r²SCAN gives Al1 Au1 Cu1 (I4mm) an ε1 at 633 nm of -12 and an imaginary relative permittivity (2nk) at 633 nm of 18.
r²SCAN predicts that Al1 Ga1 Ti1 (I4₁/amd) has an ε1 at 633 nm of 0.73 and an imaginary relative permittivity (2nk) at 633 nm of 21.
r²SCAN predicts that Al3 Ru1 Y1 (Pm-3m) has an ε1 at 633 nm of 3.8 and an imaginary relative permittivity (2nk) at 633 nm of 18.
r²SCAN predicts that LaPd6Te2 (I4mm) has an ε1 at 633 nm of -0.86 and an imaginary relative permittivity (2nk) at 633 nm of 16.
r²SCAN gives Cu1 Ni1 Rh1 Sb1 (F-43m) an ε1 at 633 nm of -1.5 and an imaginary relative permittivity (2nk) at 633 nm of 8.2.
r²SCAN gives LaScPt2Sn2 (P-3m1) an ε1 at 633 nm of 5.1 and an imaginary relative permittivity (2nk) at 633 nm of 15.
r²SCAN gives Al3 Mn4 V1 (P4/mmm) an ε1 at 633 nm of 2.7 and an imaginary relative permittivity (2nk) at 633 nm of 19.
r²SCAN gives Mg8Zr (I4/mmm) an ε1 at 633 nm of -18 and an imaginary relative permittivity (2nk) at 633 nm of 33.
r²SCAN gives NbIrAuZn (P4mm) an ε1 at 633 nm of 2.7 and an imaginary relative permittivity (2nk) at 633 nm of 25.
r²SCAN gives Ni2 Sb3 Te1 (Pm) an ε1 at 633 nm of 2.0 and an imaginary relative permittivity (2nk) at 633 nm of 31.
r2SCAN+rVV10 gives La4 N2 P1 Sb2 (C2/m) an ε1 at 633 nm of 7.6 and an imaginary relative permittivity (2nk) at 633 nm of 3.8.
r²SCAN predicts that La2 Mg1 N1 Sn1 (P4/mmm) has an ε1 at 633 nm of 3.3 and an imaginary relative permittivity (2nk) at 633 nm of 16.
r²SCAN gives C3 Sn1 Zr4 (P6₃/mmc) an ε1 at 633 nm of 2.5 and an imaginary relative permittivity (2nk) at 633 nm of 20.
r²SCAN predicts that Al1 Ni4 Sc5 (P4/mmm) has an ε1 at 633 nm of 1.1 and an imaginary relative permittivity (2nk) at 633 nm of 10.
r²SCAN gives Mg3FeAl9Si5 (P-62m) an ε1 at 633 nm of 17 and an imaginary relative permittivity (2nk) at 633 nm of 27.
r2SCAN+rVV10 gives PdBiSb (F-43m) an ε1 at 633 nm of -4.8 and an imaginary relative permittivity (2nk) at 633 nm of 19.
r²SCAN gives Ga2 Mg1 Pd2 Zn2 (R-3m) an ε1 at 633 nm of -6.3 and an imaginary relative permittivity (2nk) at 633 nm of 21.
r²SCAN gives Au3 La1 Ni2 (Imm2) an ε1 at 633 nm of -3.0 and an imaginary relative permittivity (2nk) at 633 nm of 20.
r²SCAN gives In1 Pt2 Ru1 Sn2 Y3 (Amm2) an ε1 at 633 nm of 14 and an imaginary relative permittivity (2nk) at 633 nm of 16.
r²SCAN gives B3 Ni5 (I4/mcm) an ε1 at 633 nm of -11 and an imaginary relative permittivity (2nk) at 633 nm of 19.
r²SCAN gives Au2 La2 Zn15 (R-3m) an ε1 at 633 nm of -8.0 and an imaginary relative permittivity (2nk) at 633 nm of 27.
r²SCAN predicts that Y2PdIn (P4/mmm) has an ε1 at 633 nm of 0.43 and an imaginary relative permittivity (2nk) at 633 nm of 16.
r²SCAN gives Y3RhPtIn3Ge (P-6) an ε1 at 633 nm of 3.6 and an imaginary relative permittivity (2nk) at 633 nm of 22.
r²SCAN predicts that B3 Ca4 Mg1 N6 (Im-3m) has an ε1 at 633 nm of 2.3 and an imaginary relative permittivity (2nk) at 633 nm of 0.38.